Computed values

CuLaSi [P-6m2], fixed LaZnSi cell / HSE06 / spin polarization near the Fermi level: 53.70 % / largest atomic spin magnetic moment: 0.070 Bohr magnetons
Ni4HgCa [F-43m] / r2SCAN / spin polarization near the Fermi level: -67.27 % / largest atomic spin magnetic moment: 0.421 Bohr magnetons
CrInO2 [R-3m], +1% biaxial strain parallel to (11-20) / PBEsol (remark: doubtful) / spin polarization near the Fermi level: 68.91 %
LiNi [R-3m], on the lattice of MgNi / optB86b-vdW / spin polarization near the Fermi level: -26.75 % / largest atomic spin magnetic moment: 0.112 Bohr magnetons